Simulation summary

1. bare Si(100) p(2×2) surface with tilted dimers, Ga atom (bonded to 3 C, and to Si of the surface) of intact adsorbed GaMe3, adsorbed at an areal density of 0.85/nm²: r2SCAN ΔSCF on r2SCAN+rVV10 geometries (remark: not checked against measurements; at best metastable, as a reacted form is lower) ΔBE(Ga 2p3/2) relative to Ga bonded to 3 C in GaMe3(g) -3.02 eV, initial-state part of the Ga 2p3/2 shift (relative to Ga bonded to 3 C in gaseous GaMe3) -0.72 eV, final-state (screening) part of the Ga 2p3/2 shift (relative to Ga bonded to 3 C in gaseous GaMe3) -2.30 eV
2. InGaZnO4 (P2/m), vacancy of In, with its cations ordered, on the In site with 6 O neighbours at a mean 2.19 Å, net spin 2 μB at charge -1 and 1 μB at charge -2: r2SCAN + one-dimensional multiphonon theory with HSE06 coupling (remark: one charge is never the lowest (negative U); from an extrapolated curve; near or past the s-wave limit, so it only shows fast capture; such values missed their lab check badly, and real capture can be far faster) direct nonradiative multiphonon hole capture cross section at T = 300 K, initial charge state -2 4e-14 cm²